Within DFT-PBEsol, Hf₂CN in R3̄m, rhombohedral (uniaxial strain ∥ [0001]: +1.5%, transverse dimensions constant) is found to have a density of states within about 0.2 eV of the Fermi level of 0.233 states/eV per atom, an energy relative to the unstrained cell of 3.992 meV/atom and a uniaxial stress, positive in tension of 7.292 GPa.

VBiS₄ in P2/m, monoclinic (+0.75% strain applied along the [010] axis) was studied in PBE+D3(BJ) (remark: doubtful: the average over energy may be far from the value at the Fermi level itself, and can even change the other way), where its density of states within about 0.2 eV of the Fermi level equals 0.350 states/eV per atom.